Calculated properties

Y6RhS5 (C2/m) was studied in phonons alone in r2SCAN, at 300 K, where its mean free path of electrons at 300 K in r2SCAN equals 3.0 nm. Within r2SCAN, ErNiSn (Pnma, no. 62) is found to have a density of 9.71 g/cm³, an energy above competing phases of -45 meV/atom and a states at Fermi level of 0.50 per eV per atom. Mg3FeSi2O8 (Pmc2_1, no. 26) was studied in r2SCAN+U, with HSE06's ε∞, where its static permittivity equals 7.3. Within HSE06, In2Sb2C4N2H16S7 (C2/c, no. 15) is found to have a calculated least direct gap of 3.73 eV. Within Boltzmann equation in r2SCAN, ZnGa4As4S (R3m, no. 160) is found to have a share of the lattice thermal conductivity that is tunnelling between modes at 300 K by the Boltzmann equation in r2SCAN of 0.88 %, a ratio of the best direction's lattice thermal conductivity to the worst's at 300 K by the Boltzmann equation in r2SCAN of 1.30, a lattice thermal conductivity in its worst direction at 300 K by the Boltzmann equation in r2SCAN of 17.09 W/(m K), a mean width of the phonons, as a share of their frequency, at 300 K by the Boltzmann equation in r2SCAN of 1.05 % and a mean lattice thermal conductivity in r2SCAN at 300 K of 20.55 W/(m K). BiNiO(AsO4) (P-1, no. 2) was studied in r2SCAN+U, with HSE06's ε∞, where its highest vibration at Γ, with the longitudinal shift equals 886 cm⁻¹. Within DD-r2SCANH with spin-orbit coupling, Cu2MgSiSe3S (Cm) is found to have a calculated band gap of 2.47 eV. NpBi3 (I4/mmm, no. 139) was studied in r2SCAN, where its share of sunlight that a flat surface absorbs equals 33 %, its transmittance of daylight through a film 10 nm thick equals 25 %, its plasmonic quality −ε1/ε2 at 633 nm equals 0.50, its reflectance at 633 nm equals 64 % and its redness a* less yellowness b* equals 2.9.